We ran PBEsol on Co2La4Mg3 [P2/m, no. 10] and found that its DOS within ~0.4 eV of E_F is 0.960 states/eV per atom.